First-principles data

BaTi5O11 (space group P21/c), interstitial Ba by HSE06 hybrid DFT → transition level ε(+2/+1) measured from the VBM 3.69 eV, transition level ε(+2/+1) measured down from the CBM 0.68 eV
orthorhombic molybdic anhydride (space group Pna2₁), Cl incorporated on the O sublattice, site 4a at 0.2 0.29 0.46 by r2SCAN with HSE06 band edges (remark: further charges may be stable) → unpaired electron number in the q = +1 state 0.00, unpaired electron number in the q = 0 state 1
YCoO3 (space group Pnma), N on O's site, site 8d at 0.2 0.55 0.69 by r2SCAN with HSE06 band edges → unpaired electron number in the q = +1 state 0.00, unpaired electron number in the q = 0 state 1, unpaired electron number in the q = -1 state 0.00
SiS2 (space group P21/c), Si vacancy, in the growth that favours it most by r2SCAN+rVV10 with HSE06 band edges (remark: further charges may be stable) → formation energy (charge +2, Fermi level at VBM) 0.43 eV, formation energy (charge +1, Fermi level at VBM) 1.28 eV, formation energy (charge 0, Fermi level at VBM) 2.03 eV, formation energy (charge -1, Fermi level at VBM) 4.66 eV, formation energy (charge -2, Fermi level at VBM) 7.16 eV, formation energy (charge -3, Fermi level at VBM) 11.76 eV
tetragonal NaLi₃SiO₄ (space group I4₁/a), Fe incorporated on the Li sublattice, site 16f at 0.0 0.39 0.32, in the growth that favours it most by r2SCAN with HSE06 band edges → formation energy (charge +3, Fermi level at VBM) -3.86 eV, formation energy (charge +2, Fermi level at VBM) -4.26 eV, formation energy (charge +1, Fermi level at VBM) -2.21 eV, formation energy (charge 0, Fermi level at VBM) 2.59 eV, formation energy (charge -1, Fermi level at VBM) 8.72 eV
celestine (SrSO4) (space group Pnma), interstitial O by HSE06 hybrid DFT → transition level ε(+2/+1) measured from the VBM 0.57 eV, transition level ε(+2/+1) measured down from the CBM 7.52 eV, transition level ε(+1/0) measured from the VBM 1.39 eV, transition level ε(+1/0) measured down from the CBM 6.70 eV, transition level ε(0/-2) measured from the VBM 3.72 eV, transition level ε(0/-2) measured down from the CBM 4.37 eV
trigonal ordered Mg₀.₈Cd₀.₂S (space group P3m1) by r2SCAN meta-GGA → ΔHf -1.48 eV per atom
orthorhombic SrCuScSe₂S (space group Cmcm), F incorporated on the Se sublattice by DD-RSH-CAM → transition level ε(+1/0) measured from the VBM 1.99 eV, transition level ε(+1/0) measured down from the CBM 0.03 eV